First-principles data

Q: What does rVV10 give for Pb2As2STe4 (space group R3m)?
A: The wavenumber of the lowest-lying optical phonon at the Brillouin zone centre (negative if imaginary) is 18.93 cm⁻¹.

Task: estimate the AM05 result for MgHg3Te4 (space group P-43m).
Answer: E_form -0.33 eV atom⁻¹

Task: estimate the DFT-PBEsol result for ordered Ca0.5Ba0.5Se (space group R-3m).
Answer: E_form -2.02 eV atom⁻¹

Q: What does hybrid DFT (HSE06) give for Re3N (space group P-6m2)?
A: The E_form is -0.09 eV atom⁻¹.

Task: estimate the hybrid DFT (HSE06) result for Li5CuO4 (space group C2/m) (-0.5% biaxial strain in the (100) plane) (remark: without LO-TO splitting).
Answer: maximum zone-center phonon frequency (no LO-TO splitting) 656 cm⁻¹

Task: estimate the hybrid DFT (HSE06) result for Cs3CuF6 (space group P-1) (at 4 GPa) (remark: without LO-TO splitting).
Answer: maximum zone-center phonon frequency (no LO-TO splitting) 531 cm⁻¹

Q: What does DFT (r2SCAN) give for Cu3VS3Se (space group R3m)?
A: The calculated smallest valence-to-conduction band gap at the same k-point is 1.472 eV.

Task: estimate the hybrid DFT (HSE06) result for CsTlPb2Cl6 (space group R3) (remark: without LO-TO splitting).
Answer: maximum zone-center phonon frequency (no LO-TO splitting) 238 cm⁻¹

Task: estimate the DFT-PBEsol result for Au2Te2Se (space group C2/m).
Answer: ΘD (elastic) 190.9 K

Task: estimate the hybrid DFT (HSE06) result for BaCuZnGa (space group R3m) (remark: without LO-TO splitting).
Answer: maximum zone-center phonon frequency (no LO-TO splitting) 194 cm⁻¹

Task: estimate the AM05 result for NaAuSrSe2 (space group P2/c).
Answer: CBM effective mass 0.36 m_e

Task: estimate the PBEsol+SOC result for VS2 (vanadium disulfide) (space group R3m) (-1.2% uniaxial strain along [1-100]).
Answer: net magnetic moment μ 0.24 μ_B/atom

Task: estimate the DFT-PBEsol result for Rb2PdCuCl6 (space group Fm-3m).
Answer: speed of sound (shear waves, polycrystal) 1.767 km s⁻¹ and ΘD (elastic) 209.7 K

Q: What does DFT (LDA) give for Y2C3N6 (space group C2/m) (-4.5% biaxial strain in the (001) plane)?
A: The strain energy is 31.16 meV/atom and the average in-plane normal stress (+ tensile, − compressive) is -9.870 GPa.

Q: What does DFT (r2SCAN) give for pyrite-type GeN2 (space group Pa-3)?
A: The wavenumber of the lowest-lying optical phonon at the Brillouin zone centre (negative if imaginary) is 226.9 cm⁻¹.

Task: estimate the r2SCAN+SOC result for Au2AgIn2Sn (space group P-4m2) (-0.75% biaxial strain in the (001) plane).
Answer: average volume per atom 22.9 Å³/atom

Q: What does PET-OMat-S (machine-learned potential) give for CaCu4In (space group F-43m)?
A: The average volume per atom is 15.9 Å³/atom.

Task: estimate the PET-OMAD-S (machine-learned potential) result for WMo2Re (space group P4/mmm).
Answer: average volume per atom 15.2 Å³/atom

Q: What does B3PW91 give for LaBrI2 (space group Cmcm) (-3% biaxial strain in the (010) plane)?
A: The calculated smallest valence-to-conduction band gap at the same k-point is 3.511 eV.

Q: What does SevenNet-l3i5+D3(BJ) (machine-learned potential) give for ordered Cd0.6Hg0.4S (space group R3m) (-3% uniaxial strain along [0001])?
A: The wavenumber of the lowest-lying optical phonon at the Brillouin zone centre (negative if imaginary) is 18.88 cm⁻¹.

Q: What does DFT (r2SCAN) give for AlSc4InN6 (space group P3m1)?
A: The CBM effective mass is 0.40 m_e.

Q: What does hybrid DFT (HSE06) give for CaGa3Al (space group I4mm) (at 8 GPa)?
A: The density of states within about 0.2 eV of the Fermi energy is 0.151 states/eV per atom.

Q: What does G0W0+BSE give for CdZrO3 (cadmium zirconate) (space group Pnma)?
A: The refractive index n at 589 nm with electron-hole interaction is 2.288.

Task: estimate the PET-OMAD-S (machine-learned potential) result for CaAgI5Br (space group P1).
Answer: bulk modulus B 15 GPa